DFT results

An O atom (in C6H18HfMgN3O; bonded to Hf and Mg; accepting an H bond from O) of the adsorbed product of the step Mg-O-H* + Hf(NMe2)4 → Mg-O-Hf(NMe2)3* + HNMe2 (earlier: MgCp2 binds at O-H and loses Cp as CpH, then H2O replaces the grafted group's Cp with OH, releasing CpH) on silanol-terminated SiO$_{2}$ (α-cristobalite, (101) face) with 4.9 single ≡Si–OH sites per nm² (adsorbed at a surface density of 0.61 × 10¹⁴ per cm²) was studied in r2SCAN ΔSCF on r2SCAN+rVV10 geometries (remark: its lab check passed, but had no case like this; the product may have lower forms), where its binding energy E$_{b}$ of the oxygen 1s level with respect to the vacuum level of the surface without adsorbates (calibrated to one measured line) equals 535.37 eV, its O 1s binding energy shift relative to the substrate peak equals -2.61 eV, its initial-state contribution to the O 1s core-level shift relative to the substrate peak equals -1.54 eV and its final-state contribution to the O 1s core-level shift relative to the substrate peak equals -1.07 eV.